Simulation summary

## ordered GaTe₀.₅Se₀.₂₅S₀.₂₅, isolated sheet
PBE0@PBE results
remark: doubtful
ionization potential (IP): 5.59 eV

## GaScO₃ (R32, No. 155)
PBE results
lowest Γ-point phonon frequency excluding acoustic modes (imaginary reported as negative): 158.8 1/cm
mean clamped-ion dielectric constant: 4.662
isotropically averaged refractive index n(λ → ∞): 2.159
optical birefringence (extraordinary minus ordinary): -0.075

## NbHf₃O₈ (Pm3̄m, No. 221), biaxially strained by +3% in the (001) plane, cell otherwise fixed
PBEsol results
strain energy: 36.90 meV per atom
mean in-plane stress (negative in compression): 18.21 GPa

## HfKPBr₂ (P6̄m2, No. 187)
PET-MAD-S 1.6 (machine-learned potential) results
formation energy from the elements: -1.43 eV per atom

## Al₂CuNi (P2/m, No. 10)
PBE results
density of states N(E) averaged over approximately EF ± 0.2 eV: 0.360 states/eV per atom
average Fermi velocity: 6.721 10⁵ m/s

## Al₄Ga₂AsPSb₄ (P3m1, No. 156), biaxially strained by -2.4% in the (0001) plane
PBEsol+D3(BJ) results
remark: doubtful: it includes the strain energy of another functional's geometry
strain energy: 3.638 meV per atom

## AlCu₂ScO₄ (P3̄m1, No. 164)
WC results
formation energy from the elements: -2.30 eV per atom

## HfMo2N3 (Cm)
r2SCAN results
atomic volume: 10.6 A^3/atom

## TlPt₂S₃ (P3̄m1, No. 164)
SevenNet-l3i5 (machine-learned potential) results
atomic volume: 23.2 A^3/atom

## Ga₄NPAs₂ (P4̄2m, No. 111), Imm2-ordered, unlike-pair fraction 100%
PW91 results
remark: doubtful: it includes the strain energy of another functional's geometry
energy per atom referenced to the Amm2 atomic arrangement: -18.70 meV per atom

## Fe₂Mn₃LiO₈ (R3m, No. 160)
SevenNet-l3i5 (machine-learned potential) results
atomic volume: 11.1 A^3/atom

## AlCsO₂ (Fd3̄m, No. 227), biaxially strained by +1% in the (001) plane
PBEsol results
strain energy: 0.969 meV per atom
mean in-plane stress (negative in compression): 1.028 GPa